the aqueous cleavage of the Si-H bond of SiH2(GeH3)-H (a cluster model of SiGe) by OH⁻ with N(CH3)4⁺, 3 further explicit waters, etchant at 1 mol/L, its parts already together, associative path
functional: r²SCAN-D4/SMD//B3LYP-D4
remark: this method missed its lab check; in ωB97M-V/SMD it lies below a neighboring minimum, so is no barrier from that side
G_rel of the 3rd TS (H transfer, T = 25 °C, zero at separated reactants): 35.6 kJ/mol

bare β-Si3N4(10-10), C atom (bonded to 3 H and Si; C-Si 1.83 Å; one of 2 alike) of intact adsorbed SiMe3Cl, coverage 0.76 per nm²
functional: HSE06 ΔSCF on r²SCAN+rVV10 geometries
remark: not checked against measurements; at best metastable, as a reacted form is lower
C 1s XPS chemical shift vs. C bonded to 3 H and one Si in gas-phase TMCS: -0.01 eV